{"compound": "MnLi2SiO4", "space_group": "Fmm2", "method": "DFT-PBEsol", "net moment [μB/atom]": 0.00}